First-principles data

According to HSE06+D3(BJ), NiTeS (space group P3m1) has a theoretical band gap of 0.00 eV.
At the HSE06 hybrid DFT level, the (010) surface plane of strontium orthogermanate (Sr<sub>2</sub>GeO<sub>4</sub>) (space group Fddd) (13.0 Å thick film) shows a theoretical smallest direct gap of 4.154 eV.
At the HSE06 hybrid DFT level, intermetallic NbRu<sub>3</sub>Ni<sub>2</sub>Al<sub>4</sub> (space group Amm2) (remark: doubtful: it includes the strain energy of another functional's geometry) shows a formation energy of -0.76 eV per atom.
According to r2SCAN meta-GGA, Cl substituting for O in CdO (space group I4/mcm) (1 in 16) has a lattice constant a of 7.718 Å, a lattice constant c of 4.777 Å, a mean distance from the doped site to its 5 nearest neighbours of 2.608 Å and a change in volume per atom of 3.566 %.
According to rVV10, Au substituting for Cu in NiCuAl2 (space group Fm-3m) (1 in 8) has a substitution energy of 0.38 eV.
According to DFT (PBEsol), the (100) surface plane of Mg<sub>3</sub>Si<sub>2</sub> (magnesium silicide) (space group P4<sub>3</sub>2<sub>1</sub>2) (7.8 Å thick film) has a work function of 3.86 eV.
According to DFT (PBEsol), the (100) intermetallic Rh<sub>3</sub>Cu<sub>7</sub> surface (space group C2/m) (12.9 Å thick film) (remark: doubtful) has a density of states within about 0.2 eV of the Fermi level of 1.074 states/eV per atom.
At the SCAN level, the Ca<sub>V</sub> defect in spinel MgV<sub>2</sub>O<sub>4</sub> (dopant: Ca, 25%) (remark: not the ground state) shows a spin polarisation near the Fermi level of 100 %, a net spin moment of the cell of 5 μB and a largest spin moment on one atom of 1.561 μB.
According to r²SCAN+SOC, the (010) KZrSe<sub>2</sub>F surface (space group P2<sub>1</sub>/m) (3.8 Å thick film) (remark: doubtful: it includes the strain energy of another functional's geometry) has a surface energy of 0.40 J/m².
At the EV93 level, Ga2MnWO8 (space group Cmmm, no. 65) (remark: doubtful) shows a hole mass (harmonic mean over directions) of 2.674 m_e.
According to PET-OMat-S (machine-learned potential), Pb<sub>4</sub>SnSSe<sub>4</sub> (space group I4/m) has an elastic constant C44 of 13.38 GPa, a Poisson's ratio (Hill average) of 0.286, a longitudinal speed of sound in a polycrystal of 3.229 km/s, a transverse speed of sound in a polycrystal of 1.768 km/s and an elastic Debye temperature of 190.9 K.
At the PBEsol+DMFT level, Cr substituting for Cu in CuTi2Te4 (space group I41/amd) (1 in 4) shows a largest lasting moment of a d shell in the paramagnet of 4.535 μB and a largest instantaneous moment of a d shell of 4.592 μB.
According to r2SCAN meta-GGA, a neutral In vacancy in Zr3InN (space group Cmcm) (30-atom cell) has a mean outward shift of the defect site's first shell of neighbours of -0.041 Å and a largest shift of a host atom of 0.073 Å.
At the SCAN+rVV10 level, a two-dimensional structure of ScSe<sub>2</sub> (scandium selenide) (space group P-1) (3-layer stack) (remark: doubtful) shows a mean electron effective mass of 0.84 electron masses.
According to DFT-LDA, the (100) ordered Ta<sub>0.875</sub>Nb<sub>0.125</sub> surface (space group I4/mmm) (4.6 Å thick film) has a density of states within about 0.2 eV of the Fermi level of 1.427 states/eV per atom.
According to DFT-LDA, the (11-20) surface of Zr2C (space group R-3m) (6.6 Å film) (remark: doubtful: it includes the strain energy of another functional's geometry) has a surface energy of 2.73 J/m².
At the HSE06 hybrid DFT level, the (110) surface plane of SnGe<sub>2</sub> (tin germanide) (space group Imma) (H-passivated thin film, t = 4.0 Å) shows an ionization potential of 6.04 eV.
According to HSE06 hybrid DFT, a (11-20)-oriented surface of LaRbS2 (space group R-3m, No. 166) (6.4 Å thick film) has an electron affinity of 1.74 eV.
At the GW (G0W0 from r²SCAN) level, the (010) Ga<sub>3</sub>NP<sub>2</sub> surface (space group Imm2) (10.9 Å thick film) shows a theoretical band gap of 1.65 eV.
At the DFT-LDA level, CoNi4 (space group I4/m) shows a density of states within about 0.2 eV of the Fermi level of 1.367 states/eV per atom, a spin polarisation near the Fermi level of -73.88 % and a largest spin moment on one atom of 1.647 μB.
According to r2SCAN meta-GGA, PtPdNi<sub>2</sub>Si<sub>4</sub> (platinum palladium nickel silicide) (space group Pm) has a density of 8.185 g/cm³, a mean distance to the nearest neighbour of 2.330 Å, a lattice constant a of 5.358 Å, a lattice constant b of 3.429 Å, a lattice constant c of 5.866 Å and a β of the conventional cell of 90.42 °.
According to DFT (PBEsol), the neutral Co<sub>Ti</sub> defect in Ti<sub>4</sub>Co<sub>7</sub>Si<sub>6</sub> (titanium cobalt silicide) (space group Im-3m) (34-atom host supercell) has a density of states within about 0.4 eV of the Fermi level of 0.556 states/eV per atom, a spin polarisation near the Fermi level of -4.03 %, a net spin moment of the cell of 1.716 μB and a largest spin moment on one atom of 1.093 μB.
At the r2SCAN meta-GGA level, the (10-11) surface of Ta3C2 (space group R-3c) (4.5 Å film) shows a density of states within about 0.2 eV of the Fermi level of 0.567 states/eV per atom.
At the r²SCAN+D3(BJ) level, the neutral V<sub>Al</sub> defect (5-fold site) in intermetallic SrMgAgAl<sub>2</sub> (space group Imm2) (vs. pure elements, 25 atoms/cell) shows a formation energy of 1.16 eV.
According to HSE06 hybrid DFT, the Be<sub>Ga</sub> defect (next to 3 As and 1 P) in ordered GaP<sub>0.125</sub>As<sub>0.875</sub> (space group I-42m) (on 1 of 16 sublattice sites) has a substitution energy of 1.08 eV.
At the r²SCAN+D3(BJ) level, the (110) surface of ZrV4Ru5 (space group P4/mmm) (6.3 Å film) shows a density of states within about 0.2 eV of the Fermi level of 0.851 states/eV per atom.
According to BEEF-vdW, the (10-10) intermetallic Zr<sub>3</sub>Ir<sub>2</sub>AuAl<sub>3</sub> surface (space group P-62m) (18.9 Å thick film) has a work function of 4.14 eV.
According to PBEsol+D3(BJ), the (100) surface plane of silver chloride (AgCl) (space group P4<sub>2</sub>/mnm) (10.6 Å thick film) has an ionization potential of 6.08 eV. Experiment gives AgCl (Fm-3m) an ionisation energy of 6 eV (photoemission threshold).
According to DFT-LDA, ordered MgSb<sub>0.5</sub>As<sub>1.5</sub> (space group Cmc2<sub>1</sub>) has a median energy of the optical transitions of 2.822 eV.
At the PET-OMAD-S (machine-learned potential) level, AgZnGaSe3 (space group P1) shows a volume of 23.7 Å³ per atom.
At the DFT (PBEsol) level, the Ba<sub>Ca</sub> defect (12-fold site) in Ca<sub>3</sub>Au<sub>2</sub>Zn<sub>2</sub>Sb<sub>4</sub> (calcium gold zinc antimonide) (space group P-3m1) (on 1 of 9 sublattice sites) shows a substitution energy of -0.26 eV.
At the HSE06 hybrid DFT level, the Sc<sub>In</sub> defect in indium antimonide (InSb) (space group P3m1) (on 1 of 18 sublattice sites) (remark: doubtful: it includes the strain energy of another functional's geometry) shows a substitution energy of -0.67 eV.